Calculated properties

Formula  Symmetry  Case  Theory  Result  experimental value
RbCO2N4  P-1  (121) surface  r2SCAN meta-GGA  γ_surf 0.12 J m⁻²  -
KGe3As3  Pnma  -  r2SCAN+rVV10  bulk modulus 21 GPa  -
tetragonal thallium monosulfide  I4/mcm  -  r2SCAN+rVV10  formation energy -0.33 eV atom⁻¹  formation enthalpy = -52.72 kJ/mol (298 K)
FeOCl  Pmmn  -  r2SCAN+U+rVV10  highest Γ-point phonon frequency without LO–TO splitting 660 cm⁻¹; ratio of strongest-line to total infrared intensity (I_max/I_tot) 50 %; IR intensity of the strongest mode 946 km/mol per formula unit; total integrated infrared absorption intensity per unit volume 38.26 km/mol per Å³; frequency ω of the phonon with the highest infrared intensity 480 cm⁻¹  -
1T-hafnium(IV) telluride  -  -  r2SCAN+rVV10, from the Fermi surface  average unscreened plasma frequency 1.16 eV  -
orthorhombic perovskite sodium metatantalate  Pnma  -  G0W0 from r2SCAN (with r2SCAN's spin-orbit coupling added)  minimum vertical band gap from one-shot GW with spin-orbit coupling 4.51 eV; calculated G₀W₀+SOC gap difference Eg(direct) − Eg(fundamental) 0.00 eV  -
hexagonal NaZnAsO4 (sodium zinc arsenate)  P63  -  r2SCANh  calculated energy band gap 4.68 eV  -
tetragonal SmNi4As2 (110)  P42/mnm  nonmagnetic calculation  r2SCAN meta-GGA  γ_surf 1.50 J m⁻²  -
Ti2InN MAX phase  -  -  r2SCAN+rVV10  intermediate-to-maximum principal plasma frequency ratio 1; total solar absorptance of a smooth, flat surface 46 %; visible light transmission (VLT) at 10 nm film thickness 20 %; plasmonic quality factor −ε1/ε2 at 633 nm 0.00; R(633 nm) 54 %; reflectivity difference ΔR between polarisations at λ = 633 nm 7 points  -
CdZnSn2As4  I-4  -  r2SCAN+rVV10  r2SCAN phonon thermal conductivity in the a direction at 300 K from Boltzmann transport theory 10.16 W m-1 K-1; component of the lattice thermal conductivity tensor along b at 300 K (DFT-r2SCAN, BTE) 10.16 W m-1 K-1; c-axis κ_lat at 300 K from first-principles Boltzmann transport (r²SCAN) 10.17 W m-1 K-1; cutoff MFP giving half of the total lattice thermal conductivity at 300 K by the BTE with the r2SCAN meta-GGA 263.8 nm; mean κ_lat at 300 K with no phonon–isotope scattering (r2SCAN phonon BTE) 10.32 W m-1 K-1; four-phonon scattering rate of heat-carrying phonons normalized to their total rate at 300 K (Boltzmann equation, r2SCAN functional) 15.6 %  -
orthorhombic Zn2GeO4 (zinc orthogermanate)  Imma  -  r2SCAN+U  ρ_calc 6.08 g cm⁻³; signed distance to the hull of all other phases (positive above) 27 meV atom⁻¹  Zn2GeO4 (R-3): density = 4.823 g/cm³
tetragonal MnPt2  I41/amd  -  r2SCAN meta-GGA  hyperbolic bandwidth 0.00 eV; C* 1; L* colour parameter 82; a* 1; CIELAB b* 0.0; minimum plasma energy over polarizations 2.08 eV  -